Task: estimate the HSE result for Cu2PtCa (#160).
Answer: lowest Γ-point phonon frequency excluding acoustic modes (imaginary reported as negative) 72.92 cm-1

Q: What does r²SCAN+D3(BJ) give for CO2 (R-3m) (at 3 GPa)?
A: The lowest Γ-point phonon frequency excluding acoustic modes (imaginary reported as negative) is 216.7 cm-1.

Task: estimate the r²SCAN result for LuSbS (I4/mmm).
Answer: lowest Γ-point phonon frequency excluding acoustic modes (imaginary reported as negative) -71.70 cm-1

Task: estimate the PET-MAD-S 1.6+D3(BJ) (machine-learned potential) result for GaHgBr4 (#2) (P = 1.5 GPa).
Answer: lowest Γ-point phonon frequency excluding acoustic modes (imaginary reported as negative) 25.68 cm-1